Crystal; Symmetry; System; Functional; ⁶⁹Ga quadrupole coupling constant [MHz]; Spin-up minus spin-down electron count in the atom's Voronoi cell [electrons]
wurtzite GaN; P63mc; In on Ga's site next to Mn on Ga's site, charge +2, spin 1, about C1 symmetry, nucleus: Ga with 4 N at 1.92 to 2.04 Å, 3.24 Å from the atom with the most spin, mean of 2 alike; DD-PBE0 on HSE06 geometries; 32.9; 0.009